Simulation summary

## diamond cubic Si (space group No. 227), nearest-neighbor N(Si)–Pt(Si) pair, charge 0, spin 1/2, about C1 symmetry, nucleus: Si with 4 Si at 2.35 to 2.37 Å, 3.83 Å from the atom with the most spin
r2SCAN on HSE06 geometries results
remark: this charge is never the stable one
Voronoi atomic spin population ρ: 0.043 electrons